DFT results

At the r2SCAN level, MgZn4S5 (space group R3m) (+3% biaxial strain in the (0001) plane, other dimensions held) shows a lowest optical phonon at the zone centre (negative if imaginary) of 46.97 cm⁻¹, a mean electronic relative permittivity of 5.060 and a long-wavelength refractive index (mean over directions) of 2.249. At the MACE-MPA-0+D3(BJ) (machine-learned potential) level, a sheet of InGaS2 shows a lowest optical phonon at the zone centre (negative if imaginary) of 59.02 cm⁻¹. At the PBE level, WRu2Al (space group Fm-3m) shows a lowest optical phonon at the zone centre (negative if imaginary) of 139.9 cm⁻¹. According to PET-OMAD-S (machine-learned potential), AuAgGa4 (space group Pmn21) (remark: doubtful: it relaxed to a cell whose proportions differ from the given one's by over 8%) has a lowest optical phonon at the zone centre (negative if imaginary) of 19.40 cm⁻¹. According to PBE, h-MgO (space group P63/mmc) (-2.4% biaxial strain in the (11-20) plane) has a lowest optical phonon at the zone centre (negative if imaginary) of 286.2 cm⁻¹, a mean electronic relative permittivity of 2.958 and a long-wavelength refractive index (mean over directions) of 1.720. Experiment gives unstrained MgO (Fm-3m) an electronic permittivity of 3.01 and a refractive index of 1.736 (visible spectrum). According to MACE-MPA-0+D3(BJ) (machine-learned potential), ordered NaCl0.75Br0.25 (space group I4/mmm) has a lowest optical phonon at the zone centre (negative if imaginary) of 71.39 cm⁻¹. According to PET-MAD-S 1.6 (machine-learned potential), GeHgTe2 (space group R-3m) has a lowest optical phonon at the zone centre (negative if imaginary) of 14.22 cm⁻¹. According to PET-OMAD-S (machine-learned potential), NaAgB2Se4 (space group I422) has a lowest optical phonon at the zone centre (negative if imaginary) of -42.92 cm⁻¹. According to MACE-MPA-0+D3(BJ) (machine-learned potential), ordered HfS1.75Se0.25 (space group P3m1) has a lowest optical phonon at the zone centre (negative if imaginary) of 50.22 cm⁻¹. According to PET-OMAD-S (machine-learned potential), AlBAs2 (space group R3m) (+1.5% strain applied along the [0001] axis) has a lowest optical phonon at the zone centre (negative if imaginary) of 93.36 cm⁻¹. At the Stillinger-Weber (force field) level, ordered CdS0.75Te0.25 (space group Cm) shows a lowest optical phonon at the zone centre (negative if imaginary) of 74.38 cm⁻¹. According to PBE, Al2GaAs3 (space group I-4m2) ((110) biaxial strain, ε = +3%) has a lowest optical phonon at the zone centre (negative if imaginary) of 79.57 cm⁻¹. According to PBEsol, Ti3SiO8 (space group Cmmm) has a lowest optical phonon at the zone centre (negative if imaginary) of -149.5 cm⁻¹, a mean electronic relative permittivity of 6.974 and a long-wavelength refractive index (mean over directions) of 2.641. According to MACE-MPA-0 (machine-learned potential), SrAg4CaO4 (space group C2) has a lowest optical phonon at the zone centre (negative if imaginary) of 40.65 cm⁻¹. At the PBEsol level, ordered W0.5Mo0.5O3 (space group P21) ((001) biaxial strain, ε = +2.4%) shows a lowest optical phonon at the zone centre (negative if imaginary) of 44.90 cm⁻¹. At the PBE level, RuRhAl2 (space group P4/mmm) (-2% strain applied along the [110] axis) shows a lowest optical phonon at the zone centre (negative if imaginary) of 133.4 cm⁻¹.